DFT results

[r²SCAN+rVV10] clean Cu(111) surface, O atom (bonded to 3 Cu of the surface) of reacted HO2 (split into OH (on Cu) and O (on Cu)), coverage 1.14 per nm² (remark: other products may be lower): shortest bond length O-Cu (to the surface) = 1.87 Å, longest bond length O-Cu (to the surface) = 1.89 Å, height above the adsorbate-free surface's top heavy atom = 1.2 Å